Calculated properties

HSE06 predicts that Cl on O's site next to Nb on Zr's site in monoclinic ZrO2 in P21/c (charge +1, spin 1/2, on the O site with 3 Zr at a mean 2.09 Å, about C1 symmetry) has a net spin on all the Cl atoms of 0.02 electrons, a net spin on all the Nb atoms of 0.74 electrons, a net spin on all the O atoms of 0.19 electrons and a net spin on all the Zr atoms of 0.04 electrons.